amorphous InGaZnO4 of low density (5.53 g/cm³), O atom (bonded to 2 In and 2 Zn at 2.04 to 2.22 Å), defect-free, quenched sample 2 by DFT-r2SCAN (remark: such values missed their lab check; a learned potential made the glass; the sign means little, as η is near 1) => ¹⁷O NMR quadrupolar coupling parameter C_Q 2.84 MHz, EFG asymmetry parameter η 0.98